Computed values

HSE06 predicts that a neutral Ta vacancy (V_Ta) in Hf1 Si2 Ta2 [P4/mbm] (30-atom supercell, referenced to the pure elements) (remark: doubtful: it includes the strain energy of another functional's geometry) has an E_form of 3.21 eV.
HSE06 predicts that the (001) surface of Hf1 Mn4 P2 [P42/mnm] (9.0 Å slab) has a work function Φ of 4.05 eV.
optPBE-vdW predicts that the (001) surface of Mo2 V7 W2 [C2/m] (17.1 Å slab) (remark: doubtful: it includes the strain energy of another functional's geometry) has a surface energy of 2.89 J/m^2.
SG4 gives As1 Bi1 Sb2 Sn2 Zn2 [P1] a calculated band gap of 0.00 eV.
HSE06 gives Au8 Ge1 O8 Si1 [P-4] (remark: doubtful: it includes the strain energy of another functional's geometry) a mixing enthalpy with respect to P42/n Au4SiO4 and P42/n Au4GeO4 of -0.499 meV atom⁻¹.
HSE06 gives a neutral Cu vacancy (V_Cu) in Cl2 Cu1 Ga1 I2 [P1] (36 atoms per supercell) (remark: doubtful) a total spin magnetic moment of the cell of 1 μB.
BLYP gives a (001) film of Sc5Bi4Se (about 15 Å thick (on the ordered crystal's own axes), with Sb for the outermost Bi) an average DOS within approximately ±0.2 eV of the Fermi level of 0.280 states/eV per atom.
HSE06 gives Si incorporated on the Al sublattice (Si_Al) (site 2 of 3) in Al3 Ga2 In2 N7 [R3m] (16.7% Si substitution) (remark: doubtful) a total spin magnetic moment of the cell of 0.300 μB and a maximum site-projected spin moment of 0.040 μB.
MS-PBEl gives a nanosheet of Hf3 Pt1 S4 Te4 [P2/m] (2L) a work function Φ of 4.80 eV.
HSE06 predicts that neutral Si on the Au site (Si_Au) (5-fold site) in Al4 Au2 Si1 Y1 [P4/nmm] (32-atom supercell, referenced to the pure elements) (remark: doubtful: it includes the strain energy of another functional's geometry) has an E_form of 2.44 eV.
PBEsol predicts that a neutral Y vacancy (V_Y) in La3 Sb4 Y1 [Cmmm] (32-atom supercell, referenced to the pure elements) has an E_form of 5.46 eV.
HSE06 gives the (11-20) surface of Co1 Ni2 Ru1 [R-3m] (7.6 Å slab) an average DOS within approximately ±0.2 eV of the Fermi level of 0.321 states/eV per atom, a spin polarization near the Fermi level of -12.22 % and a maximum site-projected spin moment of 2.238 μB.
r2SCAN predicts that the (11-20) surface of MgCdSTe [R3m] (4.3 Å film) has a surface energy of 0.29 J/m^2.
r2SCAN+SOC predicts that the (110) surface of ordered SrMg0.5Zn0.5 [P4/mmm] (8.2 Å slab) (remark: doubtful) has an average DOS within approximately ±0.2 eV of the Fermi level of 0.959 states/eV per atom.
PBEsol predicts that a neutral Mo vacancy (V_Mo) (next to 12 Fe, 3 Mo and 1 Sc) in Fe8 Mo3 Sc1 [P3m1] (36-atom supercell, referenced to the pure elements) (remark: doubtful) has an E_form of 3.49 eV.
HSE06 gives Y incorporated on the Sb sublattice (Y_Sb) (site 1 of 2) in Ge1 Sb2 Te4 [R3m] (1-in-8 replacement) a calculated largest spacing between adjacent energy levels near the Fermi level of 0.501 eV and a calculated electronic gap between occupied and empty levels of 0.501 eV.
r2SCAN predicts that a neutral Ir vacancy (V_Ir) (site 3 of 3) in Ir3 Mo2 Pt1 W2 [Pmm2] (32 atoms per supercell) has a mean outward NN displacement Δr around the defect of -0.017 Å and a largest atomic shift in the host crystal of 0.044 Å.
PBEsol gives Cu incorporated on the Mg sublattice (Cu_Mg) in ordered Mg0.5Hg0.5O [R-3m] (1-in-13 replacement) an energy of substitution of 5.13 eV.
r2SCAN gives Ga3 Y1 Zn1 [I4mm] a volume of 18.5 A^3/atom.
r2SCAN gives the (100) surface of Ga1 Pt2 Zr2 [C2/c] (4.4 Å slab) a surface energy of 1.79 J/m^2.
DSH predicts that Cd incorporated on the Li sublattice (Cd_Li) (site 2 of 2) in Br6 Cs1 Li2 Y1 [P1] (1-in-6 replacement) has a calculated largest spacing between adjacent energy levels near the Fermi level of 3.113 eV, a calculated electronic gap between occupied and empty levels of 2.851 eV, a total spin magnetic moment of the cell of 1 μB and a maximum site-projected spin moment of 0.424 μB.
r2SCAN gives Au incorporated on the Rh sublattice (Au_Rh) in B2 Ba1 Rh3 [P6/mmm] (1-in-18 replacement) a lattice parameter a of 5.764 Å, a c lattice constant of 2.968 Å, an average of the 4 shortest interatomic distances from the doping site of 2.322 Å and a volumetric strain based on volume per atom of 1.032 %.
TM gives a neutral Se vacancy (V_Se) in a sheet of B1 Se1 (36 atoms per supercell) an electron affinity of 3.94 eV.
LDA predicts that the (010) surface of Al4 Co1 Ti1 [Amm2] (5.9 Å slab) has an average DOS within approximately ±0.2 eV of the Fermi level of 0.877 states/eV per atom.